Simulation summary

[MACE-MPA-0 (machine-learned potential)] CuPt-ordered Ga2PAs (space group R3m), under biaxial strain of -1% in the (0001) plane (remark: without LO-TO splitting): top zone-centre optical mode = 338 cm^-1
[MEAM (force field)] Fe2CoNi (space group P4/mmm) (remark: without LO-TO splitting): top zone-centre optical mode = 282 cm^-1